Nb2W5C7 [P-6m2], nitrogen-for-carbon substitution (NC) (site 2 of 4), 14.3% N substitution by HSE12s -> mean density of states in a window of roughly ±0.4 eV centred on E_F 0.230 states/eV per atom
MgLaRh4 [F-43m], neutral magnesium on the lanthanum site (MgLa), 24 atoms/cell by LAK -> mean density of states in a window of roughly ±0.4 eV centred on E_F 0.781 states/eV per atom
IrRh2Ni5 [I4/mmm], neutral rhodium on the iridium site (RhIr), 32 atoms/cell by DFT-PBEsol -> mean density of states in a window of roughly ±0.4 eV centred on E_F 1.658 states/eV per atom, electron spin polarization in an energy window around E_F -18.62 %, total spin moment m_s of the cell 12.52 Bohr magnetons, maximum atom-resolved spin moment 0.751 Bohr magnetons
MnCu2O5 [C2/m] by r2SCAN+rVV10 -> mean density of states in a window of roughly ±0.4 eV centred on E_F 0.507 states/eV per atom
MgLa2Zn [Fm-3m], neutral Mg vacancy, 32-atom cell by MS-B86bl -> mean density of states in a window of roughly ±0.4 eV centred on E_F 1.010 states/eV per atom
Fe3PtNi4 [I4/mmm], neutral Fe vacancy (next to 4 Fe and 8 Ni), 32-atom cell by DFT (r2SCAN) -> mean density of states in a window of roughly ±0.4 eV centred on E_F 0.555 states/eV per atom, electron spin polarization in an energy window around E_F -49.05 %, total spin moment m_s of the cell 47.14 Bohr magnetons, maximum atom-resolved spin moment 3.264 Bohr magnetons
HfZr5N3 [Cmmm] by HISS -> mean density of states in a window of roughly ±0.4 eV centred on E_F 0.332 states/eV per atom
Ca4Au5Si3 [Cm], germanium-for-silicon substitution (GeSi) (site 3 of 3), substituted fraction x = 1/9 by r2SCAN+D3(BJ) -> mean density of states in a window of roughly ±0.4 eV centred on E_F 0.304 states/eV per atom
LaCuIn [P31m], Zn substituting for In, 1 in 9 by DFT-PBEsol -> mean density of states in a window of roughly ±0.4 eV centred on E_F 0.677 states/eV per atom
Nb5GaSn2 [C2/c], neutral tin monovacancy (VSn), 32 atoms/cell by hybrid DFT (HSE06) -> mean density of states in a window of roughly ±0.4 eV centred on E_F 0.498 states/eV per atom
Ta2Pd9Ni [P4/mmm] by DFT (r2SCAN) -> mean density of states in a window of roughly ±0.4 eV centred on E_F 0.353 states/eV per atom, electron spin polarization in an energy window around E_F -36.07 %, maximum atom-resolved spin moment 1.174 Bohr magnetons
Sr2MgPd4Sb3 [P-4m2] by HISS -> mean density of states in a window of roughly ±0.4 eV centred on E_F 0.309 states/eV per atom